crystal, space group, system, method, result
Ni₃Hg₂Ga, "P4/mmm, no. 123", -, PBEsol, calculated E_gap 0.00 eV
Mg₂GeSiN₄, "P2₁, no. 4", +0.5% biaxial strain in the (010) plane, PBEsol, unit-cell parameter a 5.417 Å; lattice parameter b 5.057 Å; cell parameter along the c axis 6.583 Å; theoretical density 3.782 g/cc; ⟨d_NN⟩ 1.857 Å; shortest Si–neighbor distance in the first coordination shell 1.749 Å